DFT results

When the Ta_Cu + B_i defect complex in Cu (No. 225) (108-site cell, d_pair = 2.16 Å, 4 host neighbors in common, CN(B–Cu) = 5) is calculated with PBEsol on rescaled r²SCAN geometries (remark: not checked against measurements; the lone B has another site of nearly the same energy), the binding energy (positive for attraction) is 0.169 eV.